Calculated properties

At the DFT (r2SCAN) level, Al<sub>2</sub>CaRu (Cmcm) shows a formation energy from the elements of -0.44 eV per atom.
At the r2SCAN+rVV10 level, Ag<sub>2</sub>K<sub>2</sub>SiTe<sub>4</sub> (Ibam) shows a formation energy from the elements of -0.55 eV per atom.